## 4H-SiC [P6₃mc, #186], migration of the Na interstitial, path: the lowest for long-range travel within one plane, charge +1
DFT (r2SCAN) results
remark: not checked against measurements
lowest eigenvalue of the saddle-point elastic dipole tensor relative to the orientation-averaged ground state (positive for lattice expansion): -5.4 eV
middle principal value of the elastic dipole difference between the transition state and the orientational average of the ground state, positive for expansion: -2.5 eV
ΔP_max, largest principal elastic dipole of the transition state after subtracting the orientation-averaged ground-state dipole (positive for dilatation of the crystal): 21.4 eV

## hexagonal La₂O₃ [P3̄m1, #164], migration of the N interstitial, path: the lowest for long-range travel within one plane, charge +3
hybrid DFT (HSE06) results
remark: not checked against measurements
lowest eigenvalue of the saddle-point elastic dipole tensor relative to the orientation-averaged ground state (positive for lattice expansion): -3.6 eV
middle principal value of the elastic dipole difference between the transition state and the orientational average of the ground state, positive for expansion: -2.7 eV
ΔP_max, largest principal elastic dipole of the transition state after subtracting the orientation-averaged ground-state dipole (positive for dilatation of the crystal): 4.8 eV

## ZnO, migration of the Mn interstitial, path: the lowest for long-range travel, charge +2
DFT (r2SCAN) results
remark: a rival form or path lies close; the supercell may bias an open shell's anisotropy; not checked against measurements
lowest eigenvalue of the saddle-point elastic dipole tensor relative to the orientation-averaged ground state (positive for lattice expansion): -1.2 eV
middle principal value of the elastic dipole difference between the transition state and the orientational average of the ground state, positive for expansion: 1.7 eV
ΔP_max, largest principal elastic dipole of the transition state after subtracting the orientation-averaged ground-state dipole (positive for dilatation of the crystal): 3.9 eV

## CuAu-I ordered In₀.₅Ga₀.₅As [P4̄m2, #115], migration of the Cr interstitial, an ordered alloy, path: the lowest for long-range travel within one plane, charge +1
DFT (PBEsol) results
remark: a rival form or path lies close; not checked against measurements
lowest eigenvalue of the saddle-point elastic dipole tensor relative to the orientation-averaged ground state (positive for lattice expansion): 1.1 eV
middle principal value of the elastic dipole difference between the transition state and the orientational average of the ground state, positive for expansion: 1.3 eV
ΔP_max, largest principal elastic dipole of the transition state after subtracting the orientation-averaged ground-state dipole (positive for dilatation of the crystal): 3.7 eV

## bixbyite In2O3 [Ia-3], Si migration by the vacancy mechanism, path: the lowest for long-range travel, on In's site, paired with a vacancy of In, charge -2
DFT (PBEsol) results
remark: a rival form or path lies close; not checked against measurements
lowest eigenvalue of the saddle-point elastic dipole tensor relative to the orientation-averaged ground state (positive for lattice expansion): -16.6 eV
middle principal value of the elastic dipole difference between the transition state and the orientational average of the ground state, positive for expansion: -10.7 eV
ΔP_max, largest principal elastic dipole of the transition state after subtracting the orientation-averaged ground-state dipole (positive for dilatation of the crystal): -4.5 eV

## W [Im-3m], Co migration by the vacancy mechanism, path: the lowest for long-range travel, on W's site, paired with a vacancy of W
DFT (PBEsol) results
remark: this method missed its lab check
lowest eigenvalue of the saddle-point elastic dipole tensor relative to the orientation-averaged ground state (positive for lattice expansion): -5.9 eV
middle principal value of the elastic dipole difference between the transition state and the orientational average of the ground state, positive for expansion: 1.9 eV
ΔP_max, largest principal elastic dipole of the transition state after subtracting the orientation-averaged ground-state dipole (positive for dilatation of the crystal): 2.3 eV

## Si, migration of the In interstitial, path: the lowest for long-range travel, charge +1
DFT (r2SCAN) results
remark: a rival form or path lies close; this method missed its lab check
lowest eigenvalue of the saddle-point elastic dipole tensor relative to the orientation-averaged ground state (positive for lattice expansion): -2.2 eV
middle principal value of the elastic dipole difference between the transition state and the orientational average of the ground state, positive for expansion: 3.0 eV
ΔP_max, largest principal elastic dipole of the transition state after subtracting the orientation-averaged ground-state dipole (positive for dilatation of the crystal): 5.0 eV

## zinc-blende Si₀.₅Ge₀.₅ [F4̄3m, #216], migration of the Cr interstitial, an ordered alloy, path: the lowest for long-range travel, charge +1
hybrid DFT (HSE06) results
remark: a rival form or path lies close; not checked against measurements
lowest eigenvalue of the saddle-point elastic dipole tensor relative to the orientation-averaged ground state (positive for lattice expansion): -0.1 eV
middle principal value of the elastic dipole difference between the transition state and the orientational average of the ground state, positive for expansion: 4.1 eV
ΔP_max, largest principal elastic dipole of the transition state after subtracting the orientation-averaged ground-state dipole (positive for dilatation of the crystal): 4.1 eV

## cubic Ta [Im3̄m, #229], migration of the O interstitial, path: the lowest for long-range travel
RPBE results
remark: the same calculation in PBEsol missed its lab check
lowest eigenvalue of the saddle-point elastic dipole tensor relative to the orientation-averaged ground state (positive for lattice expansion): 2.1 eV
middle principal value of the elastic dipole difference between the transition state and the orientational average of the ground state, positive for expansion: 4.4 eV
ΔP_max, largest principal elastic dipole of the transition state after subtracting the orientation-averaged ground-state dipole (positive for dilatation of the crystal): 4.4 eV

## MgO, migration of the P interstitial, path: the lowest for long-range travel, charge +3
DFT (PBEsol) results
remark: a rival form or path lies close; not checked against measurements
lowest eigenvalue of the saddle-point elastic dipole tensor relative to the orientation-averaged ground state (positive for lattice expansion): -5.4 eV
middle principal value of the elastic dipole difference between the transition state and the orientational average of the ground state, positive for expansion: 3.7 eV
ΔP_max, largest principal elastic dipole of the transition state after subtracting the orientation-averaged ground-state dipole (positive for dilatation of the crystal): 11.6 eV

## C54-TiSi₂, vacancy-assisted diffusion of substitutional Ta on Ti sites, path: the lowest for long-range travel
DFT (r2SCAN) results
remark: a rival form or path lies close; not checked against measurements
lowest eigenvalue of the saddle-point elastic dipole tensor relative to the orientation-averaged ground state (positive for lattice expansion): 0.4 eV
middle principal value of the elastic dipole difference between the transition state and the orientational average of the ground state, positive for expansion: 10.6 eV
ΔP_max, largest principal elastic dipole of the transition state after subtracting the orientation-averaged ground-state dipole (positive for dilatation of the crystal): 16.8 eV

## monoclinic HfO₂ [P2₁/c, #14], migration of the C interstitial, path: the lowest for long-range travel along one line, charge +4
DFT (r2SCAN) results
remark: a rival form or path lies close; not checked against measurements
lowest eigenvalue of the saddle-point elastic dipole tensor relative to the orientation-averaged ground state (positive for lattice expansion): -19.6 eV
middle principal value of the elastic dipole difference between the transition state and the orientational average of the ground state, positive for expansion: -8.3 eV
ΔP_max, largest principal elastic dipole of the transition state after subtracting the orientation-averaged ground-state dipole (positive for dilatation of the crystal): 12.1 eV

## m-ZrO₂, migration of the K interstitial, path: the lowest for long-range travel along one line, charge +1
DFT (PBEsol) results
remark: a rival form or path lies close; not checked against measurements
lowest eigenvalue of the saddle-point elastic dipole tensor relative to the orientation-averaged ground state (positive for lattice expansion): -1.8 eV
middle principal value of the elastic dipole difference between the transition state and the orientational average of the ground state, positive for expansion: 13.9 eV
ΔP_max, largest principal elastic dipole of the transition state after subtracting the orientation-averaged ground-state dipole (positive for dilatation of the crystal): 16.0 eV

## sinoite (Si₂N₂O), migration of the As interstitial, path: the lowest for long-range travel along one line, charge -1
DFT (r2SCAN) results
remark: a rival form or path lies close; not checked against measurements
lowest eigenvalue of the saddle-point elastic dipole tensor relative to the orientation-averaged ground state (positive for lattice expansion): -0.2 eV
middle principal value of the elastic dipole difference between the transition state and the orientational average of the ground state, positive for expansion: 6.2 eV
ΔP_max, largest principal elastic dipole of the transition state after subtracting the orientation-averaged ground-state dipole (positive for dilatation of the crystal): 19.4 eV

## GaN, vacancy-assisted diffusion of substitutional Fe on Ga sites, path: the lowest for long-range travel within one plane, charge -3
DFT (PBEsol) results
remark: a rival form or path lies close; the supercell may bias an open shell's anisotropy; not checked against measurements
lowest eigenvalue of the saddle-point elastic dipole tensor relative to the orientation-averaged ground state (positive for lattice expansion): -11.0 eV
middle principal value of the elastic dipole difference between the transition state and the orientational average of the ground state, positive for expansion: -2.1 eV
ΔP_max, largest principal elastic dipole of the transition state after subtracting the orientation-averaged ground-state dipole (positive for dilatation of the crystal): 3.1 eV

## anatase TiO₂, migration of the F interstitial, path: the lowest for long-range travel within one plane, charge +1
DFT (PBEsol) results
remark: a rival form or path lies close; not checked against measurements
lowest eigenvalue of the saddle-point elastic dipole tensor relative to the orientation-averaged ground state (positive for lattice expansion): -0.2 eV
middle principal value of the elastic dipole difference between the transition state and the orientational average of the ground state, positive for expansion: 0.6 eV
ΔP_max, largest principal elastic dipole of the transition state after subtracting the orientation-averaged ground-state dipole (positive for dilatation of the crystal): 2.1 eV

## cubic Sc2O3 [Ia-3], H migration by the interstitial mechanism, path: the lowest for long-range travel, charge +1
DFT (r2SCAN) results
remark: not checked against measurements
lowest eigenvalue of the saddle-point elastic dipole tensor relative to the orientation-averaged ground state (positive for lattice expansion): -1.7 eV
middle principal value of the elastic dipole difference between the transition state and the orientational average of the ground state, positive for expansion: 0.0 eV
ΔP_max, largest principal elastic dipole of the transition state after subtracting the orientation-averaged ground-state dipole (positive for dilatation of the crystal): 4.6 eV

## cubic BAs [F-43m], Na migration by the interstitial mechanism, path: the lowest for long-range travel, charge +1
DFT (r2SCAN) results
remark: not checked against measurements
lowest eigenvalue of the saddle-point elastic dipole tensor relative to the orientation-averaged ground state (positive for lattice expansion): -9.2 eV
middle principal value of the elastic dipole difference between the transition state and the orientational average of the ground state, positive for expansion: 9.1 eV
ΔP_max, largest principal elastic dipole of the transition state after subtracting the orientation-averaged ground-state dipole (positive for dilatation of the crystal): 9.1 eV

## beta-Si₃N₄, migration of the B interstitial, path: the lowest for long-range travel along one line, charge -1
hybrid DFT (HSE06) results
remark: a rival form or path lies close; not checked against measurements
lowest eigenvalue of the saddle-point elastic dipole tensor relative to the orientation-averaged ground state (positive for lattice expansion): -21.4 eV
middle principal value of the elastic dipole difference between the transition state and the orientational average of the ground state, positive for expansion: 12.4 eV
ΔP_max, largest principal elastic dipole of the transition state after subtracting the orientation-averaged ground-state dipole (positive for dilatation of the crystal): 27.3 eV

## hcp Ru [P63/mmc], Cr migration by the vacancy mechanism, path: the lowest for long-range travel, on Ru's site, paired with a vacancy of Ru
DFT (PBEsol) results
remark: a rival form or path lies close; this method missed its lab check
lowest eigenvalue of the saddle-point elastic dipole tensor relative to the orientation-averaged ground state (positive for lattice expansion): 0.5 eV
middle principal value of the elastic dipole difference between the transition state and the orientational average of the ground state, positive for expansion: 1.3 eV
ΔP_max, largest principal elastic dipole of the transition state after subtracting the orientation-averaged ground-state dipole (positive for dilatation of the crystal): 11.5 eV

## MnP-type NiSi [Pnma, #62], migration of the F interstitial, path: the lowest for long-range travel along one line
DFT (r2SCAN) results
remark: a rival form or path lies close; not checked against measurements
lowest eigenvalue of the saddle-point elastic dipole tensor relative to the orientation-averaged ground state (positive for lattice expansion): -12.5 eV
middle principal value of the elastic dipole difference between the transition state and the orientational average of the ground state, positive for expansion: 0.6 eV
ΔP_max, largest principal elastic dipole of the transition state after subtracting the orientation-averaged ground-state dipole (positive for dilatation of the crystal): 3.7 eV

## Al [Fm-3m], Ru migration by the vacancy mechanism, path: the lowest for long-range travel, on Al's site, paired with a vacancy of Al
RPBE results
remark: a rival form or path lies close; the same calculation in PBEsol missed its lab check
lowest eigenvalue of the saddle-point elastic dipole tensor relative to the orientation-averaged ground state (positive for lattice expansion): 4.1 eV
middle principal value of the elastic dipole difference between the transition state and the orientational average of the ground state, positive for expansion: 5.1 eV
ΔP_max, largest principal elastic dipole of the transition state after subtracting the orientation-averaged ground-state dipole (positive for dilatation of the crystal): 6.5 eV

## C [Fd-3m], B migration by the interstitial mechanism, path: the lowest for long-range travel, charge +1
hybrid DFT (HSE06) results
remark: a rival form or path lies close; the same calculation in r2SCAN missed its lab check
lowest eigenvalue of the saddle-point elastic dipole tensor relative to the orientation-averaged ground state (positive for lattice expansion): -18.6 eV
middle principal value of the elastic dipole difference between the transition state and the orientational average of the ground state, positive for expansion: -17.0 eV
ΔP_max, largest principal elastic dipole of the transition state after subtracting the orientation-averaged ground-state dipole (positive for dilatation of the crystal): 23.5 eV

## fluorite-type CoSi₂, vacancy-assisted diffusion of substitutional B on Si sites, path: the lowest for long-range travel
DFT (PBEsol) results
remark: a rival form or path lies close; not checked against measurements
lowest eigenvalue of the saddle-point elastic dipole tensor relative to the orientation-averaged ground state (positive for lattice expansion): -5.9 eV
middle principal value of the elastic dipole difference between the transition state and the orientational average of the ground state, positive for expansion: -1.4 eV
ΔP_max, largest principal elastic dipole of the transition state after subtracting the orientation-averaged ground-state dipole (positive for dilatation of the crystal): 14.8 eV